Computed values

Compound, Symmetry, Case, Method, Perpendicular strain ε⊥ along the (0001) normal [%]
AlB2-type TiB2, P6/mmm, "biaxial ε∥ = -3%, (0001) plane", DFT (PBEsol), 1.446
rhombohedral GeTe, -, "biaxial ε∥ = -3%, (0001) plane", DFT (PBEsol), 2.924
4H-Ag, P63/mmc, -4.5% biaxial strain in the (0001) plane, DFT (PBEsol), 3.370
hexagonal SiC, P-6m2, "biaxial ε∥ = -1.5%, (0001) plane", rev-vdW-DF2, 0.303